First-principles data

With DFT-HSE06, we obtain for ordered AlP0.625Sb0.375 (Pm) (+2.25% biaxial (010) strain at constant perpendicular cell length) a calculated electronic band gap of 1.04 eV.
With DFT-PBEsol, we obtain for calcium dioxide (CaO2) (Cmcm) (ε_biax = -3% in the (001) plane) (remark: without LO-TO splitting) a maximum zone-center phonon frequency (no LO-TO splitting) of 925 1/cm.
With DFT (LDA), we obtain for HgSnSe2 (Pmmn) a density of states N(E) averaged over approximately EF ± 0.2 eV of 0.063 states/eV per atom.
With DFT-HSE06, we obtain for Ag3Rb2FrAs2 (R-3m) (constrained to the FrRb2Ag3Sb2 lattice) a calculated minimum direct energy gap of 1.971 eV.
Calculations on SnCoCuAu (P3m1) with DFT-HSE06 yield a calculated electronic band gap of 0.00 eV.
Calculations on InTi3O (Pm-3m) with r2SCAN+D3(BJ) yield a density of states N(E) averaged over approximately EF ± 0.4 eV of 0.793 states/eV per atom, a spin polarisation near the Fermi level of 19.52 % and a largest local spin magnetic moment μ_spin of 0.653 μB.
With CHGNet 0.3.0 (machine-learned potential), we obtain for niobium gallium carbide MAX phase (P6_3/mmc) (ε_biax = +1.6% in the (10-10) plane) a strain energy per atom of 2.166 meV atom⁻¹ and a mean biaxial stress (tension positive) of 1.527 GPa.
With DFT-HSE06, we obtain for GaRh2BaAs (I4mm) a heat of formation of -0.96 eV per atom.
Calculations on WPtAg (P4/nmm) (-2.4% biaxial strain in the (001) plane) with DFT-r2SCAN (remark: without LO-TO splitting) yield a maximum zone-center phonon frequency (no LO-TO splitting) of 224 1/cm.
With DFT-r2SCAN, we obtain for CuCNSe (P63mc) an average κL at 300 K of 2.707 W/m·K, a phonon thermal conductivity perpendicular to the c-axis at 300 K of 2.084 W/m·K, a κL,c(300 K) of 3.953 W/m·K and a mean κ_lat of the monoisotopic crystal at T = 300 K of 2.715 W/m·K.
Calculations on CSi7 (R3m) with GFN1-xTB (tight binding) yield a cell volume per atom of 19.3 Å³ per atom.
Calculations on BiLi2Rb (R-3m) with DFT-PBEsol yield a heat of formation of -0.49 eV per atom.
With DFT-r2SCAN, we obtain for Mo5Nb2Ta (I4/mmm) (ε_biax = -1.5% in the (001) plane) a cell volume per atom of 16.1 Å³ per atom.
With DFT-r2SCAN, we obtain for CuGePS (R3m) a ρ of 4.420 g/cm^3, a mean nearest-neighbour distance of 2.215 Å, a unit-cell edge length a of 3.747 Å, a unit-cell edge length c of 18.46 Å and a mean distance d_avg of the 4 nearest atoms from the S site of 2.266 Å.
With DFT-PBEsol, we obtain for PbHfGe2O8 (P2/m) a cell volume per atom of 11.3 Å³ per atom.
Calculations on FeB-type titanium monosilicide (Pnma) (+1.12% [100]/[010] shear strain) with DFT-HSE06 yield a lowest zone-centre optic mode frequency (negative when imaginary) of 177.1 1/cm.
Calculations on NbLu2KO6 (C2/m) with DFT-r2SCAN yield a heat of formation of -3.27 eV per atom.
Calculations on Sc6Ca4O13 (I-43m) with DFT-r2SCAN (remark: without LO-TO splitting) yield a maximum zone-center phonon frequency (no LO-TO splitting) of 692 1/cm.
Experiment gives TiAl3 (D0_22, I4/mmm) a Young's modulus of 215.7 GPa. Experiment gives TiAl3 (I4/mmm) a Poisson's ratio of 0.18. Experiment gives TiAl3 (tI8, I4/mmm) a shear modulus of 93 GPa (polycrystal, average of single-crystal constants). Calculations on TiAl3 (P63/mmc) with PET-OMAD-S (machine-learned potential) yield a Hill-averaged shear modulus GH of 62.06 GPa, an isotropic Young's modulus in the Voigt–Reuss–Hill (VRH) scheme of 153.1 GPa, an energy relative to the I4/mmm phase of 61.41 meV atom⁻¹, a VRH Poisson's ratio of 0.233, a longitudinal wave velocity of the polycrystalline aggregate of 7.175 km s⁻¹ and a transverse elastic wave velocity in the polycrystal of 4.231 km s⁻¹.
With DFT-r2SCAN, we obtain for Hf2MnRh (P4/mmm) (-0.8% uniaxial strain along [110]) a mean lateral strain ε_lat of 0.254 %.
Calculations on Ru7Nb (P-6m2) with DFT-HSE06 yield a calculated electronic band gap of 0.00 eV.
With rVV10, we obtain for Sn3TeSe5 (R3) (ε_biax = +0.75% in the (0001) plane) (remark: without LO-TO splitting) a maximum zone-center phonon frequency (no LO-TO splitting) of 205 1/cm.
Calculations on Ga4SiGe3Te4 (Cm) with DFT-HSE06 (remark: doubtful: it includes the strain energy of another functional's geometry) yield an enthalpy of mixing ΔH_mix from the R-3m end members GaGeTe and GaSiTe of 0.929 meV atom⁻¹.
With BEEF-vdW, we obtain for SnZr3H (Pm-3m) a calculated electronic band gap of 0.00 eV.